Computed values

SrMg2N2 in P-3m1, neutral V_Mg, 30-atom cell, from the pure elements by PET-OMat-S (machine-learned potential) -> formation energy E_f 3.65 eV